Simulation summary

| compound | symmetry | system | method | remark | result |
|---|---|---|---|---|---|
| NbAu2 | P6/mmm, No. 191 | Au-site Pt, Pt doping level: 8.33% | GAM | - | DOS near E_F (about ±0.4 eV) 0.360 states/eV per atom |
| Ba2Sr2Ca3 | R-3m, No. 166 | Ca-site Hf (next to 3 Ba, 1 Ca and 4 Sr), 1 out of 12 | PBEsol | - | DOS near E_F (about ±0.4 eV) 1.474 states/eV per atom |
| RuCo3NiAg3 | P1 | - | r²SCAN | doubtful | E_f 0.32 eV/atom |
| BaSr3O4 | Cmmm, No. 65 | Ba-site Y, 1 out of 4 | r²SCAN | - | substitution energy -0.96 eV |
| Cd5ZnS4TeSe | Pm, No. 6 | - | vdW-DF | - | E_f -0.76 eV/atom |
| PdAuAgIn | I-4m2 | - | r²SCAN | - | cell volume per atom 17.4 Å^3/atom |
| Ti4CoCu3 | I4mm, No. 107 | neutral Ti vacancy (site 1 of 3), 32-atom cell, μ_i = μ_i(pure element) | PET-OMAD-S (machine-learned potential) | - | formation energy E_f 3.45 eV |
| InCrS3 | Cmc21, No. 36 | - | LDA+U | - | net magnetization 0.60 μB/atom |
| Ru2Rh2NiAl5 | P4mm, No. 99 | - | PBEsol | - | DOS near E_F (about ±0.2 eV) 0.338 states/eV per atom; Hill-averaged shear modulus G_H 115.6 GPa; E_Hill 292.2 GPa; elastic modulus C11 336.9 GPa; elastic modulus C12 143.1 GPa; elastic modulus C13 132.9 GPa |
| RhIn2 | Fm-3m | (111) surface, 3.6 Å film | LDA | doubtful | DOS near E_F (about ±0.2 eV) 0.630 states/eV per atom |
| ScRuPtSn | I-4m2, No. 119 | (1 0 0) face, 6.4 Å thin film | HISS | - | calculated band gap E_g 0.00 eV |
| MgNi2IrO6 | R3 | neutral Ni-on-Ir antisite, 40-atom cell, from the pure elements | HSE06 | doubtful: it includes the strain energy of another functional's geometry | formation energy E_f 1.07 eV |
| Ti3MoGa2 | P4/mmm | (110) surface, 6.8 Å film | HSE06 | doubtful: it includes the strain energy of another functional's geometry | surface energy σ 2.09 J/m^2 |
| InNiSn | F-43m, No. 216 | neutral Sn-on-In antisite defect, 24-atom supercell | r²SCAN | - | DOS near E_F (about ±0.4 eV) 0.358 states/eV per atom |
| Ag2Al2SSe3 | C2, No. 5 | - | PET-OMat-S (machine-learned potential) | - | cell volume per atom 24.3 Å^3/atom |
| RuSnSe | P21/c, No. 14 | - | PBEsol | - | cell volume per atom 19.9 Å^3/atom |
| Ba2AgCu | P21/m, No. 11 | (0 1 0) face, 9.3 Å thin film | LDA | - | work function Φ 1.73 eV |
| PbRuTeO6 | P312, No. 149 | (11-20) face, 5.3 Å thin film | HSE03 | - | electron affinity (EA) 5.11 eV |
| Ca3MgTi4O12 | Pm, No. 6 | - | rigid-ion Morse (force field) | - | Θ_D (elastic) 747.4 K |
| Ca8Mg4Pd11AuAs16 | I-4m2, No. 119 | - | HSE06 | - | DOS near E_F (about ±0.4 eV) 0.303 states/eV per atom |
| RbIO3 (rubidium iodate) | Pmn21, No. 31 | (1 1 0) face, 10.9 Å thin film | HSE06 | - | mean NN distance 2.022 Å; slab thickness d between the centres of the outermost atoms 10.89 Å; minimum interatomic distance 1.784 Å |
| Cu2TeBr6 | R-3, No. 148 | isolated sheet, layer number N = 1 | HISS | - | calculated direct band gap 3.052 eV; hole effective mass (harmonic mean over directions) 4.307 mₑ |
| GaNbO4 (gallium orthoniobate) | I-4, No. 82 | Nb-site Hf, 1 out of 4 | LDA | - | total spin moment m_s of the cell 1 Bohr magnetons; maximum spin magnetic moment on a single atom 0.118 Bohr magnetons |
| Ta4MoSi3C8 | P3m1 | neutral C vacancy (site 4 of 8), 48-atom cell, from the pure elements | PBEsol | - | formation energy E_f 0.75 eV |